DFT results

- InGaZnO4 with an amorphous structure, Ga atom (bonded to 5 O and 1 H; to 5 O without the defect; 1.90 Å from the defect) at an O vacancy holding one H (charge -1; as H on metal; the missing O was bonded to 1 In, 1 Ga and 1 Zn; nearest metals In at 1.6 Å, Ga at 1.7 Å, Zn at 2.5 Å, Zn at 2.7 Å and Ga at 3.7 Å): r²SCAN (remark: not checked against measurements; a learned potential made the glass; metals trap two of the electrons, and in HSE06 such forms are almost never as stable as charge +1; without the cell's charged background, about 0.2 eV higher per unit of positive charge; with the core hole its sign may differ) initial-state Ga 1s core-level shift (CLS) from the mean Ga binding energy in the defect-free film 0.17 eV, initial-state Ga 1s core-level binding energy shift relative to the same atom in the defect-free structure -0.31 eV